Task: estimate the DFT-r2SCAN result for the (0 0 1) facet of orthorhombic NiErSi3 (Cmmm) (ErSi-terminated, with NiSi2 beneath).
Answer: vacuum work function 3.81 eV

Q: What does r²SCAN with HSE06 band edges give for a missing O atom in trigonal AlInAg2O4 (P-3m1) (2d position (1/3, 2/3, 0.09), host decomposition products as chemical reservoirs) (remark: further charges may be stable)?
A: The formation energy (E_F = E_g/2) is 2.60 eV.